r2SCAN run on delta-CsPbI3(010) surface, thickness t = 9.5 Å (remark: doubtful: it includes the strain energy of another functional's geometry) finished: specific surface energy = 0.17 J/m^2
PBEsol run on RhGe (Pnma), neutral germanium vacancy, 32-site supercell finished: D(E) averaged from about 0.4 eV below to about 0.4 eV above EF = 0.501 states/eV per atom
PET-OMat-S (machine-learned potential) run on RuPtAuCu(110) surface (Pmm2), thickness t = 6.7 Å finished: specific surface energy = 1.43 J/m^2
PBEsol run on ordered Sn0.5Ge0.25Si0.25O2 (P2/m), neutral silicon-on-germanium antisite, 48-atom supercell, referenced to the pure elements finished: formation energy E_f = -2.61 eV
PET-OMAD-S+D3(BJ) (machine-learned potential) run on SnSSe (Cm), sheet, 2 layers finished: cleavage energy = 0.58 J/m^2
SevenNet-l3i5 (machine-learned potential) run on YScAl2O6 (R3) finished: polycrystalline transverse sound velocity = 4.352 km/s, ΘD (elastic) = 652.5 K
PBEsol run on HfZrTiGeO8 (I-4) (remark: doubtful: it includes the strain energy of another functional's geometry) finished: formation enthalpy = -3.03 eV/atom
PBEsol run on Nb2Cd3Sb4 (P-43m) finished: atomic volume = 28.2 Å^3/atom
PBE run on ordered Zr0.4Ti0.6N(001) surface (C2/m), thickness t = 14.6 Å finished: D(E) averaged from about 0.2 eV below to about 0.2 eV above EF = 0.443 states/eV per atom
PBE+D3(BJ) run on ordered W0.5Mo0.5Se2 (Pmma), two-dimensional crystal, layer count 4 finished: EA = 4.00 eV
r2SCAN run on WAl5 (P6322), indium on the aluminum site (site 2 of 3), sublattice concentration 1/30 finished: D(E) averaged from about 0.4 eV below to about 0.4 eV above EF = 0.176 states/eV per atom
PBE run on InBNSb (R3m), sulfur on the nitrogen site, sublattice concentration 1/7 (remark: doubtful: it includes the strain energy of another functional's geometry) finished: substitution energy = 0.09 eV
LDA run on HfSiO4(010) surface (Cmmm), thickness t = 13.0 Å finished: calculated bandgap = 1.43 eV; vs lab value: bulk HfSiO4 (amorphous): band gap = 6.0 eV
PET-OMat-S (machine-learned potential) run on fluorite-type Al2Cu, neutral carbon in an interstitial position, 24-atom cell, Al-rich growth conditions finished: formation energy E_f = 2.54 eV
WC run on Pd5InAs (P4/mmm) finished: D(E) averaged from about 0.4 eV below to about 0.4 eV above EF = 0.238 states/eV per atom
MACE-MPA-0 (machine-learned potential) run on ordered Hf0.25Zr0.75Si (Pm) finished: formation enthalpy = -0.92 eV/atom